Compound; Symmetry; Theory; Remark; Result
LaNb3O6; P6322; r2SCAN meta-GGA; without LO-TO splitting; highest Γ-point phonon frequency 699 cm-1
perovskite SrHfS3; Pnma; r2SCAN+rVV10; -; V/N 23.0 Å3/atom